| compound | space group | theory | formation energy from the elements [eV per atom] |
|---|---|---|---|
| W6Mn23 | R-3m | DFT (r2SCAN) | 0.23 |
| Y$_2$Cr$_2$S$_5$ | Pbca | r2SCAN+rVV10 | -1.72 |
| Fe$_3$TaSe$_5$ | P2$_1$/m | r2SCAN+rVV10 | -0.54 |
| ZrCo$_3$Ga$_2$ | P$\bar{3}$m1 | DFT (r2SCAN) | -0.32 |
| ThTi$_6$N$_2$ | P$\bar{4}$2$_1$m | DFT (r2SCAN) | -0.94 |
| Au$_5$BO$_4$ | P$\bar{1}$ | DFT (r2SCAN) | -0.63 |
| SiSe (silicon monoselenide) | P222$_1$ | r2SCAN+rVV10 | -0.34 |
| FeRuO$_4$ | P2$_1$2$_1$2 | DFT (r2SCAN) | -1.33 |
| Sb$_4$Te$_3$ | R$\bar{3}$m | r2SCAN+rVV10 | -0.09 |
| BeAlBO₄ | Pc | DFT (r2SCAN) | -2.91 |
| CrCoRuSi | F$\bar{4}$3m | DFT (r2SCAN) | -0.33 |
| Li$_4$NbO$_5$ | P$\bar{1}$ | DFT (r2SCAN) | -2.32 |